Computed values

Rb2CaMgSb2 (P-4m2, tetragonal) by DFT-LDA -> theoretical width of the largest electronic gap close to EF 0.987 eV, theoretical energy of the lowest unoccupied state relative to the highest occupied state 0.987 eV
(100)-oriented SrLa2S2F4 surface (I4/mmm, tetragonal), 8.0 Å thick by r2SCAN meta-GGA -> theoretical band gap Eg 2.8 eV
RbLiH2Br4 (I222) by AM05 -> formation energy -1.0 eV per atom
WSSe, sheet by DFT-LDA -> valence band maximum below the vacuum level 5.6 eV
(110)-oriented ScTiCo2 surface (Fm-3m, cubic), 6.4 Å thick by DFT (PBEsol) -> nearest-neighbor distance averaged over all atoms 2.503 angstrom, extent of the slab's atomic coordinates along the surface normal 4.663 angstrom, smallest interatomic separation 2.416 angstrom
Pt2CuAl2 (P4/mbm), Fe substituting for Pt, 1 in 12 by HSE06 hybrid DFT (remark: doubtful: it includes the strain energy of another functional's geometry) -> substitutional energy 3.5 eV
Ni14GaAl (P4/mmm) by DFT (PBEsol) -> a-axis length 4.947 angstrom, length of lattice vector c 6.968 angstrom
Sc4RhInGa2 (R-3m, rhombohedral) by HSE12s -> theoretical band gap Eg 0.0 eV
PtAu4Ag (Cmmm, orthorhombic), neutral Vac_{Pt}, 36-atom supercell by r2SCAN+SOC -> density of states within about 0.4 eV of the Fermi energy 0.314 states/eV per atom
CsCa2O6I (R3) by DFT (PBEsol) -> me* 0.70 m_0
Pt2B (P63/mmc, hexagonal), Cl_{B}, 1 out of 8 by r2SCAN meta-GGA -> a-axis length 3.031 angstrom, length of lattice vector c 10.12 angstrom, average distance from the dopant site to its 6 nearest neighbors 2.408 angstrom, relative change in mean atomic volume 4.986 %
H6CoN2Cl2 (Imma) by MS-PBEl -> highest spin moment of any atom 0.928 μ_B
BaPd3Ga2 (P6/mmm, hexagonal), neutral Vac_{Ba}, supercell size: 36 atoms, reference: pure elements by r2SCAN meta-GGA -> E_form 2.1 eV
ZrCoC (P-62m, hexagonal), neutral Vac_{C} (9-fold site), supercell size: 27 atoms, reference: pure elements by BEEF-vdW (remark: doubtful: it includes the strain energy of another functional's geometry) -> E_form 1.6 eV
In3Ga5P2Sb6 (Pmm2, orthorhombic), As_{P} (next to 2 Ga and 2 In), 1 out of 4 by GAM (remark: doubtful: it includes the strain energy of another functional's geometry) -> substitutional energy -0.2 eV
Sr2B2S5 (P1, triclinic), Ba_{Sr} (8-fold site), 1 out of 8 by DFT (PBEsol) -> substitutional energy 0.0 eV
Mg4Rh2AuCu (R-3m, rhombohedral), neutral Vac_{Au}, supercell size: 32 atoms, reference: pure elements by r2SCAN meta-GGA -> E_form 1.5 eV
ScZrRh2 (P4/mmm, tetragonal), Nb_{Sc}, 1 out of 8 by r2SCAN meta-GGA -> a-axis length 4.491 angstrom, length of lattice vector c 3.386 angstrom, average distance from the dopant site to its 8 nearest neighbors 2.859 angstrom, relative change in mean atomic volume -0.513 %
calcium titanate-type MgAl2O4, Cd_{Al}, 1 out of 20 by DFT (PBEsol) -> total spin moment per cell 1 μ_B, highest spin moment of any atom 0.242 μ_B
Mg2Y3In (P-3m1, trigonal), Cd_{In}, with 25% cadmium by r2SCAN+SOC -> density of states within about 0.4 eV of the Fermi energy 0.802 states/eV per atom
CrGaSe3 (Cmc21, orthorhombic), freestanding sheet, number of layers: 1 by rVV10 -> magnetization M 0.6 μB/atom
Mn2CoAl (F-43m, cubic), Au_{Al}, 1 out of 8 by optB88-vdW (remark: doubtful: it includes the strain energy of another functional's geometry) -> substitutional energy 0.9 eV
(110)-oriented MgMo4Ir5 surface (P4/mmm, tetragonal), 3.9 Å thick by r2SCAN meta-GGA -> density of states within about 0.2 eV of the Fermi energy 0.895 states/eV per atom
HfCu4Zn4 (I4/mmm, tetragonal), In_{Zn}, 1 out of 12 by r2SCAN+SOC -> density of states within about 0.4 eV of the Fermi energy 0.308 states/eV per atom